Calculated properties

| formula | symmetry | case | method | remark | result |
|---|---|---|---|---|---|
| monoclinic Bi₂GaSiSn₂ | Pm, No. 6 | - | HSE12s | - | density of states within about 0.4 eV of the Fermi level 0.441 states/eV per atom |
| orthorhombic Mn₃RhTi₄ | Pmmm, No. 47 | - | DFT (LDA) | - | density of states within about 0.4 eV of the Fermi level 0.932 states/eV per atom; spin polarisation near the Fermi level -21.19 %; largest spin moment on one atom 0.449 μB |
| D024 Pt₃Ti | P6₃/mmc, No. 194 | Na dopant on a Pt site (Na_Pt) (site 1 of 2), x_Na = 8.33% | DFT (PBEsol) | doubtful: the average over energy may be far from the value at the Fermi level itself, and can even change the other way | density of states within about 0.4 eV of the Fermi level 0.541 states/eV per atom |
| cubic CoMnPtTi | F-43m, No. 216 | Sc dopant on a Ti site (Sc_Ti), 1 of 8 replaced | DFT (r2SCAN) | - | density of states within about 0.4 eV of the Fermi level 0.439 states/eV per atom; spin polarisation near the Fermi level 52.52 %; net spin moment of the cell 46.48 μB; largest spin moment on one atom 3.879 μB |
| monoclinic ordered Ta₀.₂₅Nb₀.₇₅Al₃ | P2/m, No. 10 | Ga dopant on an Al site (Ga_Al) (site 1 of 6), 1 of 24 replaced | HSEsol | - | density of states within about 0.4 eV of the Fermi level 0.118 states/eV per atom |
| WVS2Se2 | P3m1 | neutral S vacancy (site 3 of 4), 36-atom cell | DFT (r2SCAN) | - | density of states within about 0.4 eV of the Fermi level 0.206 states/eV per atom; spin polarisation near the Fermi level -0.28 %; net spin moment of the cell 7.86 μB; largest spin moment on one atom 1.635 μB |
| MoSi2-type AlAu₂ | - | Pt dopant on an Al site (Pt_Al), 1 of 9 replaced | DFT (LDA) | - | density of states within about 0.4 eV of the Fermi level 0.279 states/eV per atom |
| tetragonal Ba₂CuN₂ | I4/mmm, No. 139 | neutral interstitial O (Oᵢ), periodic cell with 25 atoms | HISS | - | density of states within about 0.4 eV of the Fermi level 0.401 states/eV per atom |
| orthorhombic ordered TiW₀.₅Mo₀.₅Se₄ | Imm2, No. 44 | - | rev-vdW-DF2 | - | density of states within about 0.4 eV of the Fermi level 0.316 states/eV per atom |
| cubic Cu₅Sc | F-43m, No. 216 | neutral Cu-site vacancy (V_Cu) (16-fold site), periodic cell with 48 atoms | DFT (PBEsol) | doubtful: a label or description may not fit the structure that was computed | density of states within about 0.4 eV of the Fermi level 0.514 states/eV per atom |
| rock-salt NbC | Fm-3m | - | HISS | - | density of states within about 0.4 eV of the Fermi level 0.269 states/eV per atom |
| trigonal Ba₃Nb₂O₉Sc | P-3m1, No. 164 | neutral Nb-site vacancy (V_Nb), periodic cell with 30 atoms | HISS | - | density of states within about 0.4 eV of the Fermi level 0.329 states/eV per atom |
| Ca2TaPt3Si4 | C222 | Au substituting for Pt (4-fold site), 1 in 9 | DFT (r2SCAN) | - | density of states within about 0.4 eV of the Fermi level 0.384 states/eV per atom |
| trigonal AlC₂TaTi₂ | P-3m1, No. 164 | Si dopant on a C site (Si_C) (next to 3 Ta and 3 Ti), 1 of 16 replaced | hybrid DFT (HSE06) | - | density of states within about 0.4 eV of the Fermi level 0.263 states/eV per atom |
| trigonal Ag₂Ge₂LaSr | P-3m1, No. 164 | neutral Ag-site vacancy (V_Ag), periodic cell with 24 atoms | hybrid DFT (HSE06) | - | density of states within about 0.4 eV of the Fermi level 0.493 states/eV per atom |
| hexagonal As₂CuNiSr₂ | P-6m2, No. 187 | - | HISS | doubtful | density of states within about 0.4 eV of the Fermi level 0.201 states/eV per atom |
| hexagonal InN₂Zr₃ | P6₃/mmc, No. 194 | neutral Zr-site vacancy (V_Zr) (3-fold site), periodic cell with 36 atoms | hybrid DFT (HSE06) | - | density of states within about 0.4 eV of the Fermi level 0.323 states/eV per atom |
| La4Ga2Al | R-3m | Cu substituting for Ga, 1 in 8 | DFT (PBEsol) | - | density of states within about 0.4 eV of the Fermi level 0.923 states/eV per atom |
| tetragonal Hf₂PdSi₂ | P4/mbm, No. 127 | Ti dopant on a Hf site (Ti_Hf), 1 of 12 replaced | DFT (r2SCAN) | - | density of states within about 0.4 eV of the Fermi level 0.329 states/eV per atom |
| Nb2SSe3 | P-6m2 | neutral Nb vacancy (site 3 of 3), 36-atom cell | rVV10 | doubtful: the cells may differ in a second way, such as a distortion that only some of them made, so their differences needn't come from the stated change | density of states within about 0.4 eV of the Fermi level 0.756 states/eV per atom |
| monoclinic C₃MoNTi₃ | Cm, No. 8 | - | GAM | - | density of states within about 0.4 eV of the Fermi level 0.379 states/eV per atom |
| triclinic Mo₃S₅Se₅Ta₂ | P1, No. 1 | Bi dopant on a Mo site (Bi_Mo) (next to 4 S and 2 Se), 1 of 6 replaced | vdW-DF2 | - | density of states within about 0.4 eV of the Fermi level 0.447 states/eV per atom |
| orthorhombic Mo₃NbTa₄ | Pmmm, No. 47 | neutral interstitial O (Oᵢ), periodic cell with 32 atoms | HSE12 | - | density of states within about 0.4 eV of the Fermi level 0.604 states/eV per atom |
| Sc2Pd2Ag | P4/mbm | - | HISS | - | density of states within about 0.4 eV of the Fermi level 0.547 states/eV per atom |